First-principles data

dissociative electron attachment to gas-phase ZnH(OH) producing ZnH⁻ and OH by PBE0-D3(BJ)//ωB97X-D3(BJ) (remark: not checked against measurements) => thermochemical threshold energy at 0 K 3.42 eV
the gas-phase ion-pair formation e⁻ + CNMe → CN⁻ + CH3⁺ + e⁻, parent molecule: methyl isocyanide by r²SCAN-D4//ωB97X-D3(BJ) (remark: not checked against measurements) => thermochemical threshold energy at 0 K 10.38 eV
gas-phase negative ion formation via e⁻ + NbFCl₃ → NbCl₃ + F⁻ by CCSD(T)//ωB97X-D3(BJ) (remark: not checked against measurements) => thermochemical threshold energy at 0 K 2.23 eV
the gas-phase dissociative ionization e⁻ + AlMe2(OH) → AlMe2⁺ + OH + 2 e⁻ by r²SCAN-D4//ωB97X-D3(BJ) (remark: not checked against measurements) => thermochemical threshold energy at 0 K 11.68 eV
gas-phase dissociative ionization e⁻ + Mg(EtCp)2 → Mg(EtCp) + EtCp⁺ + 2 e⁻ by r²SCAN-D4//ωB97X-D3(BJ) (remark: not checked against measurements; a ground state's spin is unsure) => thermochemical threshold energy at 0 K 10.99 eV
gas-phase dissociative ionization e⁻ + GaMe2(OCH2CF3) → GaMe(OCH2CF3) + CH3⁺ + 2 e⁻ by PBE0-D3(BJ)//ωB97X-D3(BJ) (remark: not checked against measurements) => thermochemical threshold energy at 0 K 13.11 eV
electron-induced breakup of a free RuH₂Cl molecule into structurally rearranged RuH₂⁺, a neutral chlorine atom and 2 outgoing electrons by r²SCAN-D4//ωB97X-D3(BJ) (remark: not checked against measurements; a species has a lower, rearranged form) => thermochemical threshold energy at 0 K 11.25 eV
gas-phase dissociative ionization e⁻ + SiH(NMe2)2 → SiH(NMe2) + NMe2⁺ + 2 e⁻ by r²SCAN-D4//ωB97X-D3(BJ) (remark: not checked against measurements; a ground state's spin is unsure; the ion is taken intact, though it has a lower isomer) => thermochemical threshold energy at 0 K 10.85 eV
gas-phase electron-impact dissociative ionization e + HfH₂F → HfHF⁺ + H + 2e by PBE0-D3(BJ)//ωB97X-D3(BJ) (remark: not checked against measurements; a structure keeps a stray imaginary mode) => thermochemical threshold energy at 0 K 10.28 eV
gas-phase dissociative ionization e⁻ + n-C4H10 → C2H5⁺ + C2H5 + 2 e⁻, parent molecule: butane by B2GP-PLYP-D3(BJ)//ωB97X-D3(BJ) (remark: this method's mean absolute error is over its lab check's limit) => thermochemical threshold energy at 0 K 11.67 eV
gas-phase ion-pair formation e⁻ + AsMe2(SMe) → AsMe(SMe)⁺ + CH3⁻ + e⁻ by CCSD(T)//ωB97X-D3(BJ) (remark: not checked against measurements) => thermochemical threshold energy at 0 K 9.64 eV
gas-phase dissociative ionization e⁻ + HfCl4(OMe2) → HfCl4 + Me2O⁺ + 2 e⁻ by PBE0-D3(BJ)//ωB97X-D3(BJ) (remark: not checked against measurements) => thermochemical threshold energy at 0 K 10.28 eV
gas-phase dissociative ionization e⁻ + Sb(iPr)Cl2 → Sb(iPr)Cl + Cl⁺ + 2 e⁻ by B2GP-PLYP-D3(BJ)//ωB97X-D3(BJ) (remark: not checked against measurements) => thermochemical threshold energy at 0 K 16.32 eV
gas-phase dissociative electron attachment e⁻ + NEtMe2 → CH3N(CH2)CH2CH3 + H⁻, parent molecule: ethyldimethylamine by ωB97M-V//ωB97X-D3(BJ) (remark: not checked against measurements) => thermochemical threshold energy at 0 K 3.11 eV
gas-phase negative ion formation via e⁻ + SiH₂(C₂H₄) → SiH(C₂H₄) + H⁻ by r²SCAN-D4//ωB97X-D3(BJ) (remark: not checked against measurements) => thermochemical threshold energy at 0 K 3.04 eV
Br⁻ + IrBr⁺ ion-pair channel of gas-phase IrBr₂ under electron impact by PBE0-D3(BJ)//ωB97X-D3(BJ) (remark: not checked against measurements) => thermochemical threshold energy at 0 K 9.03 eV
gas-phase electron-impact dissociative ionization e + CrO₂F → CrOF⁺ + O + 2e by PBE0-D3(BJ)//ωB97X-D3(BJ) (remark: not checked against measurements) => thermochemical threshold energy at 0 K 13.68 eV
the gas-phase dissociative ionization e⁻ + InCpMe2 → InMe2⁺ + Cp + 2 e⁻ by B2GP-PLYP-D3(BJ)//ωB97X-D3(BJ) (remark: not checked against measurements) => thermochemical threshold energy at 0 K 8.48 eV
dissociative attachment (e + CuH → Cu⁻ + H, gas phase) by CCSD(T)//ωB97X-D3(BJ) (remark: not checked against measurements) => thermochemical threshold energy at 0 K 1.51 eV
gas-phase ion-pair formation e⁻ + GaH2(NHtBu) → GaH2⁻ + NHtBu⁺ (rearranged) + e⁻ by ωB97M-V//ωB97X-D3(BJ) (remark: not checked against measurements) => thermochemical threshold energy at 0 K 7.43 eV
gas-phase dissociative electron attachment e⁻ + Al(iPr) → Al + iPr⁻ by PBE0-D3(BJ)//ωB97X-D3(BJ) (remark: not checked against measurements) => thermochemical threshold energy at 0 K 2.82 eV
gas-phase dissociative electron attachment e⁻ + Zn(SMe)2 → Zn(SMe) + SMe⁻ by B2GP-PLYP-D3(BJ)//ωB97X-D3(BJ) (remark: not checked against measurements) => thermochemical threshold energy at 0 K 1.52 eV
IrBr₃⁻ formation by electron attachment to gas-phase IrClBr₃ with loss of a neutral chlorine atom by CCSD(T)//ωB97X-D3(BJ) (remark: not checked against measurements; a ground state's spin is unsure) => thermochemical threshold energy at 0 K -1.24 eV
BCl₂⁻ formation by electron attachment to gas-phase BHCl₂ with loss of a neutral hydrogen atom by B2GP-PLYP-D3(BJ)//ωB97X-D3(BJ) (remark: not checked against measurements) => thermochemical threshold energy at 0 K 3.16 eV
gas-phase negative ion formation via e⁻ + SF₃Cl → SF₂Cl + F⁻ by PBE0-D3(BJ)//ωB97X-D3(BJ) (remark: not checked against measurements) => thermochemical threshold energy at 0 K 0.37 eV
gas-phase electron-impact dissociative ionization e + WCl₅(NCO) → WCl₄(NCO)⁺ + Cl + 2e by ωB97M-V//ωB97X-D3(BJ) (remark: not checked against measurements) => thermochemical threshold energy at 0 K 10.52 eV
the gas-phase dissociative ionization e⁻ + Ta(NtBu)H3 → Ta(NtBu)H2⁺ + H + 2 e⁻ by PBE0-D3(BJ)//ωB97X-D3(BJ) (remark: not checked against measurements) => thermochemical threshold energy at 0 K 10.22 eV
gas-phase dissociative ionization e⁻ + Si(OH)(OEt)3 → Si(OH)(OEt)2 + OEt⁺ (rearranged) + 2 e⁻ by ωB97M-V//ωB97X-D3(BJ) (remark: not checked against measurements) => thermochemical threshold energy at 0 K 11.63 eV
gas-phase ion-pair formation e⁻ + ZrEtCl3 → ZrCl3⁻ + C2H5⁺ + e⁻ by CCSD(T)//ωB97X-D3(BJ) (remark: not checked against measurements; a ground state's spin is unsure) => thermochemical threshold energy at 0 K 9.48 eV
gas-phase ion-pair formation e⁻ + iPrOH → iPr⁺ + OH⁻ + e⁻, parent molecule: isopropanol by CCSD(T)//ωB97X-D3(BJ) (remark: not checked against measurements) => thermochemical threshold energy at 0 K 9.66 eV
dissociative ionization of gaseous AlH(OH) into Al(OH) + H⁺ + 2 e⁻ by electron impact by PBE0-D3(BJ)//ωB97X-D3(BJ) (remark: not checked against measurements) => thermochemical threshold energy at 0 K 15.15 eV
F⁻ + OsO₂⁺ ion-pair channel of gas-phase OsO₂F under electron impact by ωB97M-V//ωB97X-D3(BJ) (remark: not checked against measurements; spin-contaminated) => thermochemical threshold energy at 0 K 11.67 eV